Calculated properties

| formula | symmetry | theory | magnetic moment [μB per atom] |
|---|---|---|---|
| rhombohedral Fe2Ni3O24P6Ti | R3 | r²SCAN+U | 0.0 |
| trigonal AcIZn | P-3m1 | r²SCAN+rVV10 | 0.0 |
| SrCo2P4 | I4/mmm | r2SCAN | 0.1 |
| tetragonal Cl5Cs2FNb | I4mm | r²SCAN+rVV10 | 0.0 |
| monoclinic Br8NaNpTl2 | P2/m | r²SCAN+rVV10 | 0.0 |
| AgPdGaF6 | P42nm | r2SCAN | 0.0 |
| triclinic C4H20Cl4CoN2O4 | P-1 | r²SCAN+U+rVV10 | 0.1 |
| CoIr2 | Cm | r2SCAN | 0.9 |